Simulation summary

Crystal, Symmetry, Case, Functional, Calculated largest E_g near the Fermi energy [eV], Calculated highest occupied to lowest unoccupied eigenvalue gap [eV]
Y2Sc3InN6, P2/m, "neutral N vacancy (next to 2 Sc and 4 Y), 24-atom cell", HSE06, 0.872, 0.000